Simulation summary

With r2SCAN+U, we obtain for Cs2Cu2Si8O19 (space group P21/m) a ΔHf of -2.75 eV atom⁻¹.